DFT results

Compound; Space group; Case; Method; Remark; Result
a single Ir adatom at a B step (with a triangular microfacet) of Hf(0001); -; -; RPBE; the adatom is metastable, as it's lower once it enters or rearranges the surface; total-energy difference, adatom at the base of the step minus adatom on the terrace -0.509 eV
4-layer GaSe in the AbbA-BccB-AbbA-BaaB stacking order; -; sites lettered from the bottom, anions in capitals; rev-vdW-DF2; not checked against measurements; "avg. ESP at layer 2 atoms minus avg. ESP at layer 1 atoms (bottom-up numbering) -13.3 mV; avg. ESP at layer 3 atoms minus avg. ESP at layer 2 atoms (bottom-up numbering) 25.8 mV; avg. ESP at layer 4 atoms minus avg. ESP at layer 3 atoms (bottom-up numbering) -12.7 mV"
hydroxylated α-Al2O3(0001) (15.3 bridging OH/nm²); -; "C atom (in a molecule with no bond to the surface; bonded to O and Ru; one of 3 alike) of intact adsorbed tricarbonyl(1,3-cyclohexadiene)ruthenium, coverage 0.73 per nm²"; r2SCAN on r2SCAN+rVV10 geometries; -; "ground-state QTAIM charge of C 0.97 e; highest minus lowest initial-state C 1s core-level shift (CLS) among like atoms 0.06 eV"
polar orthorhombic (Pca21) Hf0.5Zr0.5O2 with Ca on 6.25% of the cation sites and Ta on 12.5% of the cation sites; -; stress-free, one quasi-random Hf13Zr13Ta4Ca2O64 cell, single domain, axis 1 the long one and 3 along the polarization as counted from fluorite; r2SCAN+rVV10; not checked against measurements; "piezoelectric modulus d33 -2.9 pm/V; piezoelectric modulus d31 -3.2 pm/V; piezoelectric modulus d32 -2.3 pm/V; piezoelectric modulus d15 -2.1 pm/V; piezoelectric modulus d24 8.7 pm/V; d33,f (clamped film, along c) -4.61 pm/V"
amorphous InGaZnO4; -; "O atom (bonded to 2 In and 2 Zn; 3.22 Å from the defect) at an O vacancy with one H 3.5 Å away (charge -1; as H on metal; the missing O was bonded to 3 In and 1 Ga; the metals nearest to the vacant site are In at 1.6 Å, In at 1.8 Å, In at 2.2 Å, Zn at 3.5 Å and Ga at 3.6 Å)"; LAK on r2SCAN geometries; "such values missed their lab check; a learned potential made the glass; metals trap two of the electrons, and in HSE06 such forms are almost never as stable as charge +1"; ¹⁷O NMR quadrupolar coupling parameter C_Q -2.25 MHz
amorphous In-Ga-O with In:Ga = 1:5; -; "Ga atom (bonded to 4 O; 3.24 Å from the defect) at an O vacancy with two H 4.0 and 5.8 Å away (charge +2; as one H on metal and a hydroxyl; the missing O was bonded to 3 Ga; the metals nearest to the vacant site are Ga at 2.1 Å, Ga at 2.2 Å, Ga at 2.6 Å, Ga at 2.8 Å and Ga at 3.0 Å)"; DFT-r2SCAN; "not checked against measurements; a learned potential made the glass; includes a lasting rearrangement of the glass; without the cell's charged background, about 0.2 eV higher per unit of positive charge; with the core hole its sign may differ"; "ΔEB(Ga 1s, initial state) with respect to the pristine-film Ga average 0.18 eV; change in the atom's initial-state Ga 1s binding energy on introducing the defect 0.15 eV"
the aqueous oxidation of the Si-H bond of Si-H at a corner of a ten-atom cage cut from silicon and capped with H, as on a (111) face (a cluster model of silicon) by H2O2 with NH3; -; 3 further explicit waters, etchant at 1 mol/L, its parts already together, multistep oxidation; B3LYP-D4/C-PCM; this method missed its lab check; free-energy increase ΔG at 25 °C between the two states identified by ωB97M-V as setting the barrier 113.2 kJ/mol
vacuum-separated Hf0.5Zr0.5O2 (010) slab containing 6 cation planes and constructed from the antipolar orthorhombic structure (space group Pbca); -; indexed on a 10.0 × 5.2 × 5.1 Å cell, Hf and Zr in alternate planes, at +3% biaxial strain, bare; one-shot HSE06 on r2SCAN+rVV10 orbitals and geometries; "not checked against measurements; it may have no barrier to the lower form; only metastable; the k-mesh can miss a band edge"; electron affinity from the bulk band edge for the surface with the higher vacuum level 3.65 eV
Ca:Hf0.5Zr0.5O2 in the antipolar Pbca phase, 6.25 cation% Ca, with compensating V_O on 3.12% of O sites; -; clamped to the polar phase's (111) plane at -2% biaxial strain, in its own lowest orientation, one quasi-random Hf15Zr15Ca2O62 cell; DFT (LDA); not checked against measurements; "shortest lattice parameter of the pseudocubic cell 4.954 Å; intermediate pseudo-cubic cell parameter 5.034 Å; longest pseudocubic axis 5.171 Å"
polar orthorhombic (Pca21) Hf0.5Zr0.5O2 with Y on 12.5% of the cation sites and F on 6.25% of the anion sites; -; stress-free, one quasi-random Hf14Zr14Y4O60F4 cell, single domain, axis 1 the long one and 3 along the polarization as counted from fluorite; DFT (LDA); not checked against measurements; "piezoelectric modulus d33 -2.8 pm/V; piezoelectric modulus d31 -0.7 pm/V; piezoelectric modulus d32 -2.0 pm/V; piezoelectric modulus d15 -1.3 pm/V; piezoelectric modulus d24 8.3 pm/V; d33,f (clamped film, along c) -3.79 pm/V"
A-lanthanum oxide; -; complex of a fluorine dopant on an oxygen site and a nitrogen dopant on an oxygen site (F_O–N_O), charge -1, spin 1/2, on the O site with 6 La at a mean 2.73 Å and the O site with 4 La at a mean 2.39 Å, about Cs symmetry, nucleus: La with 1 N at 2.33 Å, 5 O at 2.35 to 2.89 Å and 1 F at 2.82 Å, 3.73 Å from the atom with the most spin, mean of 2 alike; PBEsol on HSE06 geometries; "this charge is never the stable one; the defect's images may have set the spin's place"; Voronoi spin population of the atom 0.044 electrons
non-crystalline In–Ga–Zn oxide with [In]:[Ga]:[Zn] = 3:1:2; -; "Zn atom (bonded to 4 O; 2.95 Å from the defect) at an O vacancy (charge +2; the missing O was bonded to 2 In and 1 Zn; nearest metals Zn at 2.2 Å, In at 2.6 Å, In at 2.6 Å, Zn at 2.9 Å and In at 3.1 Å)"; LAK on r2SCAN geometries; "such values missed their lab check; a learned potential made the glass"; ⁶⁷Zn quadrupolar coupling constant C_Q 20.3 MHz
dissociation of adsorbed SiH2I2 into adsorbed SiH2I and adsorbed I on Ni-terminated δ-Ni2Si(100), axes ordered b < a < c, at a CH2CHCH2 precoverage of 2.9 nm⁻²; -; 1.05 nm² cell; harmonic transition-state theory on RPBE//rev-vdW-DF2; "the barrier may be too high, as the path starts above the reactants' lowest state; the saddle has no imaginary mode on a rigid slab; the layer rearranges into a higher form than its reference, and a lower one may exist; the barrier may be too low, as DFT didn't follow the whole path"; log10 of the reactive sticking coefficient at 300 °C, neglecting site blocking by the layer -16.3
monoclinic (P21/c) Hf0.5Zr0.5O2 with Sc on 6.25% of the cation sites and H on 3.12% of the anion sites; -; stress-free, one quasi-random Hf15Zr15Sc2O62H2 cell; r2SCAN+rVV10; -; "effective coordination number (ECN) of Sc 6.8; average bond length lav of Sc 2.146 Å; effective coordination number (ECN) of Hf 6.8; average bond length lav of Hf 2.125 Å; effective coordination number (ECN) of Zr 6.7; average bond length lav of Zr 2.136 Å"
third transition state in the aqueous cleavage of the B-O bond of BF2-OSi(OH)3 (a cluster model of borosilicate glass) by H2F3⁻; -; "3 further explicit waters, etchant at 1 mol/L, associative path; at this point: B-F forms and B-O breaks"; ωB97M-V/SMD//B3LYP-D4; -; "Wiberg bond order between the central B and the leaving O 0.06; intrinsic atomic orbital partial charge on the central boron atom 1.14 e; leaving-oxygen IAO charge -0.92 e"
H_fcc/Ru(0001) at θ_H = 1; -; "C atom (in C8H22N2Si; bonded to 3 H and C; C-C 1.53 Å) of reacted SiH2(NHtBu)2 (turned into C8H23N2Si (with H from the slab, on Ru)), coverage 0.63 per nm²"; RPBE ΔSCF on r2SCAN+rVV10 geometries; "its lab check passed, but had no case like this; other products may be lower; the hole is probably overscreened in this small cell"; BE(C 1s) relative to the Fermi edge with single-line experimental calibration 284.75 eV
β-Si3N4(0001) with 6.0 NH2 and 6.0 NH per nm²; -; "reaction N-SiHCl2* + NH2 → N-SiCl2(NH2)* + H (ligand's substitution by a radical; following N-H* + SiHCl3 → N-SiHCl2* + HCl; the grafted Si is bonded to one NH of the surface), 1.50 nm² cell"; r2SCAN+rVV10; -; d(Si-N) of the new bond, product 1.70 Å
Ir(111)-(2×2) with 0.25 ML of O in fcc sites; -; Si atom (bonded to F and 3 C) of intact adsorbed SiMe3F, coverage 0.98 per nm²; r2SCAN on r2SCAN+rVV10 geometries; -; ground-state QTAIM charge of Si 2.90 e
α-germanium selenide; #62; tin dopant on a selenium site (Sn_Se); r2SCAN+rVV10 with HSE06 band edges; "a further charge may be stable; a charge may not be stable"; highest stable charge q 4 e
SiHCl3 on the bare GaN(10-10) surface; -; coverage 1.01 per nm², intact; r2SCAN+rVV10; "not checked against measurements; at best metastable, as a reacted form is lower in r2SCAN+rVV10"; E_slab+ads − E_slab − E_ads,free -0.74 eV
amorphous In-Ga-Zn oxide (In:Ga:Zn = 1:1:4); -; "O atom (bonded to 2 Ga and 1 Zn; 1.82 Å from the defect) at interstitial H (charge -1; as a hydroxyl; nearest metals Ga at 2.4 Å, Ga at 2.6 Å, Ga at 2.6 Å, Zn at 2.7 Å and Zn at 2.8 Å)"; HSE06 on r2SCAN geometries; "such values missed their lab check; a learned potential made the glass; it may ionize in a larger cell; metals trap two of the electrons, and in HSE06 such forms are almost never as stable as charge +1; includes a lasting rearrangement of the glass"; ¹⁷O NMR quadrupolar coupling parameter C_Q 4.80 MHz
the aqueous cleavage of the Si-Si bond of SiF3-SiH2PH2 (a cluster model of phosphorus-doped silicon) by OH⁻; -; 3 further explicit waters, etchant at 1 mol/L, associative path; PBE0-D3(BJ)/SMD//B3LYP-D4; "this method missed its lab check; in ωB97M-V/SMD it lies below a neighboring minimum, so is no barrier from that side"; TS3 Gibbs energy vs. free reactants (2 H transfers, 25 °C) -14.3 kJ/mol
the gas-phase oxidative addition Ru(tmm)(CO)2 + H2S → RuH(tmm)(SH)(CO)2; -; tmm: trimethylenemethane; ωB97M-V//ωB97X-D3(BJ); "this method missed its lab check on transition metals' reaction enthalpies; a species has a lower, rearranged form; a species is a high-lying triplet, not what would really form"; "heat of reaction ΔH at 298 K 79.0 kJ/mol; reaction Gibbs free energy (T = 100 °C, p = 1 bar) 126.5 kJ/mol; reaction Gibbs free energy (T = 200 °C, p = 1 bar) 139.2 kJ/mol; reaction Gibbs free energy (T = 300 °C, p = 1 bar) 151.5 kJ/mol; reaction Gibbs free energy (T = 400 °C, p = 1 bar) 163.6 kJ/mol"
adsorbed NH3 → adsorbed NH2 + adsorbed H on Rh(111) bearing 2.5 Me-amd ligands per nm²; -; 1.57 nm² cell, Me-amd: N,N'-dimethylacetamidinate; rev-vdW-DF2; this method missed its lab check on clean surfaces' barriers; "activation barrier relative to the adsorbed reactant 1.24 eV; transition-state energy relative to the separately adsorbed products 1.26 eV; TS energy vs. gas-phase reactant 0.41 eV"